Computed values

a-InGaZnO4 (cooling rate 3 K/ps), O atom (bonded to 2 Ga and 1 Zn; 3.16 Å from the defect) at interstitial H (charge +1; as a hydroxyl; nearest metals Ga at 2.3 Å, Ga at 2.6 Å, In at 2.8 Å, In at 3.1 Å and In at 3.1 Å) | LAK on r2SCAN geometries (remark: such values missed their lab check; a learned potential made the glass) | ¹⁷O quadrupole coupling constant (C_Q): 4.02 MHz
amorphous indium zinc oxide with an atomic In:Zn ratio of 1:5, O atom (neighbours Zn at 1.93 Å (which has 4 O), Zn at 2.00 Å (4 O), In at 2.10 Å (5 O), Zn at 2.16 Å (5 O); 2.53 Å from the defect) at an O vacancy (charge +2; the missing O was bonded to 3 In and 2 Zn; nearest metals In at 2.5 Å, In at 2.5 Å, Zn at 2.5 Å, In at 2.6 Å and Zn at 2.7 Å) | r2SCAN (remark: such values missed their lab check; a learned potential made the glass) | ¹⁷O quadrupole coupling constant (C_Q): 2.91 MHz | asymmetry parameter of the nuclear quadrupole interaction: 0.45
amorphous indium zinc oxide with an atomic In:Zn ratio of 1:1, O atom (bonded to 2 In and 2 Zn; to 4 Zn without the defect; 1.55 Å from the defect) at an O vacancy holding one H (charge +1; as H on metal; the missing O was bonded to 3 In and 1 Zn; nearest metals In at 2.0 Å, In at 2.3 Å, In at 2.5 Å, Zn at 2.6 Å and Zn at 2.6 Å) | LAK on r2SCAN geometries (remark: such values missed their lab check; a learned potential made the glass) | ¹⁷O quadrupole coupling constant (C_Q): -1.80 MHz
non-crystalline In–Ga–Zn oxide with [In]:[Ga]:[Zn] = 1:2:1, O atom (bonded to 1 In and 2 Ga; 3.94 Å from the defect) at an O vacancy holding two H (charge +2; as one H on metal and a hydroxyl; the missing O was bonded to 1 Ga and 3 Zn; nearest metals Zn at 1.8 Å, Zn at 1.9 Å, Zn at 2.1 Å, Ga at 2.4 Å and In at 3.4 Å) | LAK on r2SCAN geometries (remark: such values missed their lab check; a learned potential made the glass) | ¹⁷O quadrupole coupling constant (C_Q): 6.04 MHz
non-crystalline In–Ga–Zn oxide with [In]:[Ga]:[Zn] = 10:1:1, O atom (bonded to 2 In and 1 Zn at 1.91 to 2.04 Å), undefected host, quenched structure no. 4 | r2SCAN (remark: such values missed their lab check; a learned potential made the glass) | ¹⁷O quadrupole coupling constant (C_Q): 4.57 MHz | asymmetry parameter of the nuclear quadrupole interaction: 0.89
amorphous gallium zinc oxide with an atomic Ga:Zn ratio of 5:1, O atom (bonded to 3 Ga and 1 Zn; to 2 Ga and 1 Zn without the defect; 2.32 Å from the defect) at interstitial H (charge +1; as a hydroxyl; nearest metals Ga at 2.3 Å, Ga at 2.4 Å, Ga at 2.5 Å, Ga at 2.5 Å and Ga at 3.1 Å) | HSE06 on r2SCAN geometries (remark: such values missed their lab check; a learned potential made the glass; the sign means little, as η is near 1) | ¹⁷O quadrupole coupling constant (C_Q): -2.35 MHz
amorphous In2O3, O atom (neighbours In at 2.06 Å (which has 4 O), In at 2.21 Å (4 O), In at 2.24 Å (5 O); 2.84 Å from the defect) at an O vacancy (charge 0; the missing O was bonded to 3 In; nearest metals In at 1.7 Å, In at 2.0 Å, In at 2.6 Å, In at 3.8 Å and In at 3.8 Å) | LAK on r2SCAN geometries (remark: such values missed their lab check; a learned potential made the glass; it may ionize in a larger cell) | ¹⁷O quadrupole coupling constant (C_Q): 4.83 MHz | asymmetry parameter of the nuclear quadrupole interaction: 0.28
non-crystalline In–Ga–Zn oxide with [In]:[Ga]:[Zn] = 2:1:1, O atom (bonded to 3 In and 1 Zn; 3.89 Å from the defect) at interstitial H (charge -1; as a hydroxyl; nearest metals Ga at 2.4 Å, Zn at 2.5 Å, In at 2.6 Å, Zn at 2.7 Å and Ga at 3.1 Å) | LAK on r2SCAN geometries (remark: such values missed their lab check; a learned potential made the glass; metals trap two of the electrons, and in HSE06 such forms are almost never as stable as charge +1; includes a lasting rearrangement of the glass) | ¹⁷O quadrupole coupling constant (C_Q): 1.45 MHz
amorphous In-Ga-Zn oxide (In:Ga:Zn = 2:2:1), O atom (bonded to 4 In; 2.92 Å from the defect) at interstitial H (charge -1; as H on metal; nearest metals In at 1.9 Å, In at 2.0 Å, Ga at 2.6 Å, Ga at 3.1 Å and In at 3.1 Å) | HSE06 on r2SCAN geometries (remark: such values missed their lab check; a learned potential made the glass; usually not the lowest form at this charge) | ¹⁷O quadrupole coupling constant (C_Q): 2.61 MHz
amorphous indium zinc oxide with an atomic In:Zn ratio of 2:1, O atom (bonded to 3 In at 2.07 to 2.15 Å), undefected host, quenched structure no. 1 | r2SCAN (remark: such values missed their lab check; a learned potential made the glass) | ¹⁷O quadrupole coupling constant (C_Q): 2.73 MHz | asymmetry parameter of the nuclear quadrupole interaction: 0.68
amorphous In-Ga-Zn oxide (In:Ga:Zn = 5:1:6), O atom (bonded to 2 In and 2 Zn; 3.48 Å from the defect) at an O vacancy holding two H (charge 0; as two H on metals; the missing O was bonded to 1 In, 1 Ga and 1 Zn; nearest metals Zn at 1.9 Å, Ga at 1.9 Å, In at 2.3 Å, Zn at 3.4 Å and Zn at 3.5 Å) | r2SCAN (remark: such values missed their lab check; a learned potential made the glass) | ¹⁷O quadrupole coupling constant (C_Q): 2.37 MHz | asymmetry parameter of the nuclear quadrupole interaction: 0.80
non-crystalline In–Ga–Zn oxide with [In]:[Ga]:[Zn] = 1:3:2, O atom (bonded to 1 In, 1 Ga and 2 Zn; 2.97 Å from the defect) at an O vacancy (charge 0; the missing O was bonded to 1 Ga and 3 Zn; nearest metals Zn at 1.4 Å, Ga at 1.6 Å, Zn at 2.0 Å, Zn at 2.0 Å and Ga at 3.1 Å) | HSE06 on r2SCAN geometries (remark: such values missed their lab check; a learned potential made the glass) | ¹⁷O quadrupole coupling constant (C_Q): -3.02 MHz
amorphous gallium zinc oxide with an atomic Ga:Zn ratio of 1:1, O atom (bonded to 1 Ga and 3 Zn; to 1 Ga and 2 Zn without the defect; 3.30 Å from the defect) at interstitial H (charge +1; as a hydroxyl; nearest metals Ga at 2.4 Å, Ga at 2.4 Å, Ga at 2.9 Å, Ga at 3.1 Å and Ga at 3.7 Å) | r2SCAN (remark: such values missed their lab check; a learned potential made the glass; the sign means little, as η is near 1) | ¹⁷O quadrupole coupling constant (C_Q): 3.03 MHz | asymmetry parameter of the nuclear quadrupole interaction: 0.97
amorphous In-Ga-Zn oxide (In:Ga:Zn = 1:4:1), O atom (bonded to 3 Ga; 2.69 Å from the defect) at an O vacancy (charge 0; the missing O was bonded to 3 Ga; nearest metals Ga at 1.4 Å, Ga at 1.6 Å, Ga at 2.1 Å, Ga at 2.8 Å and Ga at 3.4 Å) | HSE06 on r2SCAN geometries (remark: such values missed their lab check; a learned potential made the glass) | ¹⁷O quadrupole coupling constant (C_Q): 6.72 MHz
non-crystalline In–Ga–Zn oxide with [In]:[Ga]:[Zn] = 5:1:3, O atom (bonded to 2 In, 1 Ga and 1 Zn; 3.88 Å from the defect) at interstitial H (charge +1; as a hydroxyl; nearest metals In at 2.6 Å, Zn at 2.6 Å, In at 2.6 Å, In at 2.6 Å and In at 2.7 Å) | r2SCAN (remark: such values missed their lab check; a learned potential made the glass) | ¹⁷O quadrupole coupling constant (C_Q): 1.85 MHz | asymmetry parameter of the nuclear quadrupole interaction: 0.75
non-crystalline In–Ga–Zn oxide with [In]:[Ga]:[Zn] = 4:2:3, O atom (bonded to 3 In; 2.91 Å from the defect) at interstitial H (charge -1; as H on metal; nearest metals Zn at 1.8 Å, In at 1.9 Å, Zn at 3.0 Å, Zn at 3.1 Å and In at 3.2 Å) | LAK on r2SCAN geometries (remark: such values missed their lab check; a learned potential made the glass; usually not the lowest form at this charge) | ¹⁷O quadrupole coupling constant (C_Q): 3.52 MHz
amorphous In-Ga-Zn oxide (In:Ga:Zn = 2:1:2), O atom (bonded to 1 In, 1 Ga and 1 Zn; 3.39 Å from the defect) at an O vacancy holding one H (charge +1; as H on metal; the missing O was bonded to 3 In; nearest metals In at 2.1 Å, In at 2.1 Å, In at 2.6 Å, In at 3.3 Å and Zn at 3.5 Å) | r2SCAN (remark: such values missed their lab check; a learned potential made the glass) | ¹⁷O quadrupole coupling constant (C_Q): 3.65 MHz | asymmetry parameter of the nuclear quadrupole interaction: 0.75
Ga2O3 in the amorphous state, O atom (bonded to 3 Ga; 2.38 Å from the defect) at an O vacancy holding two H (charge 0; as two H on metals; the missing O was bonded to 3 Ga; nearest metals Ga at 1.8 Å, Ga at 1.8 Å, Ga at 2.5 Å, Ga at 3.1 Å and Ga at 3.5 Å) | LAK on r2SCAN geometries (remark: such values missed their lab check; a learned potential made the glass) | ¹⁷O quadrupole coupling constant (C_Q): 6.60 MHz
amorphous In-Ga-Zn oxide (In:Ga:Zn = 1:1:2), O atom (bonded to 2 Ga and 1 Zn at 1.85 to 1.95 Å), defect-free, quenched sample 3 | HSE06 on r2SCAN geometries (remark: such values missed their lab check; a learned potential made the glass) | ¹⁷O quadrupole coupling constant (C_Q): 3.57 MHz
amorphous gallium zinc oxide with an atomic Ga:Zn ratio of 1:5, O atom (bonded to 3 Zn; 3.86 Å from the defect) at interstitial H (charge +1; as a hydroxyl; nearest metals Zn at 2.6 Å, Zn at 2.7 Å, Zn at 2.8 Å, Zn at 3.0 Å and Zn at 3.0 Å) | r2SCAN (remark: such values missed their lab check; a learned potential made the glass; includes a lasting rearrangement of the glass) | ¹⁷O quadrupole coupling constant (C_Q): 4.74 MHz | asymmetry parameter of the nuclear quadrupole interaction: 0.61
non-crystalline In–Ga–Zn oxide with [In]:[Ga]:[Zn] = 2:3:1, O atom (bonded to 1 In, 1 Ga and 2 Zn; to 1 In, 1 Ga and 1 Zn without the defect; 2.57 Å from the defect) at interstitial H (charge -1; as a hydroxyl; nearest metals Ga at 2.4 Å, In at 2.6 Å, Ga at 2.6 Å, In at 3.0 Å and Zn at 3.1 Å) | HSE06 on r2SCAN geometries (remark: such values missed their lab check; a learned potential made the glass; metals trap two of the electrons, and in HSE06 such forms are almost never as stable as charge +1) | ¹⁷O quadrupole coupling constant (C_Q): -1.73 MHz
amorphous indium gallium oxide with an atomic In:Ga ratio of 2:1, O atom (bonded to 3 In and 1 Ga; 3.11 Å from the defect) at an O vacancy holding two H (charge 0; as two H on metals; the missing O was bonded to 4 In; nearest metals In at 2.1 Å, In at 2.2 Å, In at 2.6 Å, In at 2.6 Å and In at 3.5 Å) | r2SCAN (remark: such values missed their lab check; a learned potential made the glass; the sign means little, as η is near 1) | ¹⁷O quadrupole coupling constant (C_Q): -2.51 MHz | asymmetry parameter of the nuclear quadrupole interaction: 0.93
non-crystalline In–Ga–Zn oxide with [In]:[Ga]:[Zn] = 3:1:2, O atom (bonded to 3 In and 1 Zn; 2.90 Å from the defect) at an O vacancy holding one H (charge -1; as H on metal; the missing O was bonded to 2 In and 2 Zn; nearest metals In at 1.3 Å, In at 1.7 Å, In at 2.8 Å, Zn at 3.8 Å and Ga at 3.8 Å) | r2SCAN (remark: such values missed their lab check; a learned potential made the glass; metals trap two of the electrons, and in HSE06 such forms are almost never as stable as charge +1; the sign means little, as η is near 1) | ¹⁷O quadrupole coupling constant (C_Q): 3.28 MHz | asymmetry parameter of the nuclear quadrupole interaction: 0.94